Simulation summary

Compound & Space group & System & Theory & Remark & Electron work function [eV] \\
\hline
Ca$_2$Mg$_5$Y (100) & I4/mmm, #139 & 10.7 Å film & r2SCAN meta-GGA & - & 3.4 \\
TaNb$_2$Al$_9$ (100) & C2/m, #12 & 12.8 Å film & GGA-PBEsol & - & 4.2 \\
FePdP (100) & P4/nmm, #129 & 9.0 Å film & HSE06 hybrid DFT & - & 4.8 \\
ScGeTe & - & (100) film, about 10 Å thick (on the ordered crystal's own axes), with S for the outermost Te & r2SCAN meta-GGA & doubtful: this method may have relaxed the cell to another structure than the given one & 4.5 \\
BaAuO$_2$ (110) & C2/m, #12 & 14.7 Å film & r2SCAN meta-GGA & - & 5.4 \\
Ti$_2$Ga$_5$ (100) & P4/mbm, #127 & 4.5 Å film & v2-sregTM & - & 3.9 \\
MgY$_4$In$_3$ (100) & I4/mmm, #139 & 10.5 Å film & r2SCAN meta-GGA & - & 3.7 \\
Fe$_6$PdNi$_5$ (010) & Cmmm, #65 & 10.6 Å film & r2SCAN meta-GGA & - & 4.5 \\